Calculated properties

| Crystal | System | Theory | Remark | Reaction energy with each species adsorbed separately [eV] |
|---|---|---|---|---|
| SiF2N(CH3)2* dissociation to N(CH3)2* and SiF2* on the silicon-terminated (021) surface of C49-phase TiSi2 (a < c < b setting) | - | RPBE//rev-vdW-DF2 | not checked against measurements | -0.31 |
| reaction Al(CH3CH(CH2)CH3)2(Me-amd)* → Al(CH3CH(CH2)CH3)(Me-amd)* + CH3CH(CH2)CH3* on Al-terminated θ-CuAl2(001) | Me-amd: N,N'-dimethylacetamidinate | RPBE//rev-vdW-DF2 | this method puts whole depositions too far uphill | -0.27 |